Computed values

With r2SCAN with HSE06 band edges, we obtain for nitrogen substituting for oxygen (N_O) in LiNbO3-type ZnGeO₃ in R3c, rhombohedral (in the growth that favours it most) a formation energy E_f of the defect with charge 0 for a Fermi level at the top of the valence band of 2.74 eV and a formation energy E_f of the defect with charge -1 for a Fermi level at the top of the valence band of 4.97 eV.